Co3GaGe2 in P6/mmm, pair: Ga Ge / PET-OMATPES, in a cluster expansion on structures that the potential relaxed and DFT didn't (remark: or higher) / complete disordering temperature (MLIP-based cluster expansion): 4000 K